Simulation summary

With HSE06 ΔSCF on r²SCAN+rVV10 geometries, we obtain for a surface Hf atom (bonded to 5 O and F, and to Cl of the adsorbate; 3.4 Å below the adsorbate-free surface's top heavy atom) beside reacted Si2Cl6 (split into Cl5FSi2 (with F from the slab, on Hf) and Cl (on Hf)) on amorphous HfO₂ surface at a coverage of 6.7 F atoms per nm² (coverage = 0.84/nm2) (remark: its lab check passed, but had no case like this; one small patch, and a learned potential made the glass; the surface is metastable, as it has a lower form; other products may be lower; less sure for a transition metal in a compound) a hafnium 4f7/2 core-electron binding energy shift (ΔCEBE) from the same level in the substrate of 0.72 eV.

Calculations on a Hf atom (in C6H17HfN2O; bonded to O and 2 N, and to 3 O of the surface) of the adsorbed product of the step O-Hf(NEtMe)3* + H2O → O-Hf(NEtMe)2(OH)* + HNEtMe (earlier: Hf(NEtMe)4 binds at O-H and loses NEtMe as HNEtMe) on amorphous InGaZnO4 with 6.9 OH per nm² (coverage 0.86 per nm²) with PBEsol ΔSCF on r²SCAN+rVV10 geometries (remark: not checked against measurements; one small patch, and a learned potential made the glass; the surface is metastable, as it has a lower form; the product may have lower forms; less sure for a transition metal in a compound) yield a shift in Hf 4f7/2 binding energy from that of Hf with 4 N nearest neighbours in Hf(NEtMe)4 vapour of 0.24 eV.

With HSE06 ΔSCF on r²SCAN+rVV10 geometries, we obtain for a Hf atom (bonded to 4 N, and to N of the surface) of intact adsorbed Hf(NMe2)4 on bare (101̄0)-oriented β-Si₃N₄ surface (coverage = 0.76/nm2) (remark: not checked against measurements; at best metastable, as a reacted form is lower; a bond of the surface opens; less sure, as electrons probably drifted into a level that the hole pulls down; less sure for a transition metal in a compound) a Hf 4f7/2 core-level shift referenced to Hf bound to 4 N in gaseous TDMAH of 2.53 eV.

Calculations on a Hf atom (in C6H18HfN3; bonded to 3 N, and to 2 Si of the surface) of reacted HfCp(NMe2)3 (split into C6H18HfN3 (on Si and Ti) and C5H5 (on Ti)) on TiSi₂(001) (Strukturbericht C54, clean surface) (coverage = 0.64/nm2) with r²SCAN ΔSCF on r²SCAN+rVV10 geometries (remark: not checked against measurements; the thin slab distorts; the surface is metastable, as it has a lower form; other products may be lower; less sure for a transition metal in a compound) yield a core-level Hf 4f7/2 binding-energy shift (relative to Hf bonded to 3 N and 5 C in gaseous HfCp(NMe2)3, after adding the adsorbate-free surface's work function) of -1.83 eV, an initial-state part of the Hf 4f7/2 shift (relative to Hf bonded to 3 N and 5 C in gaseous HfCp(NMe2)3, after adding the adsorbate-free surface's work function) of 0.99 eV and a final-state (screening) part of the Hf 4f7/2 shift (relative to Hf bonded to 3 N and 5 C in gaseous HfCp(NMe2)3, after adding the adsorbate-free surface's work function) of -2.82 eV.

With PBEsol ΔSCF on r²SCAN+rVV10 geometries, we obtain for a Hf atom (bonded to 4 N, and to O of the surface) of intact adsorbed Hf(NEtMe)4 on (2×2)-O_hcp/Ru(0001) at θ_O = 0.25 (coverage = 0.57/nm2) (remark: not checked against measurements; less sure for a transition metal in a compound) a core-level Hf 4f7/2 binding-energy shift (relative to Hf bonded to 4 N in gaseous Hf(NEtMe)4, after adding the adsorbate-free surface's work function) of 0.80 eV.